DFT results

r²SCAN+rVV10 predicts that the (1 2 1) orthorhombic KTcO4 surface (space group Pbcn) has a surface formation energy of 0.29 J/m^2.
r2SCAN gives the (2 1 1) tetragonal Na4Cu6Mg2As4S13 surface (space group I-42m) (remark: may be polar) a surface formation energy of 0.40 J/m^2.
r2SCAN predicts that the (2 0 1) tetragonal NaPaPd6 surface (space group P4/mmm) has a surface formation energy of 1.31 J/m^2.
r2SCAN gives the (1 1 1) triclinic Zr24GeO47 surface (space group P1) (remark: may be polar) a surface formation energy of 1.39 J/m^2.
r2SCAN predicts that the (001) surface of LuHfN2 (space group I41/amd) has a surface formation energy of 1.57 J/m^2.
r²SCAN+rVV10 predicts that the (1 0 -2) monoclinic AsSBr surface (space group P21/c) has a surface formation energy of 0.14 J/m^2.
r2SCAN gives the (100) surface of HfZrC2 (space group Fd-3m) a surface formation energy of 1.79 J/m^2.
r²SCAN+rVV10 predicts that the (0 1 3) orthorhombic In2GeS4 surface (space group Imma) has a surface formation energy of 0.47 J/m^2.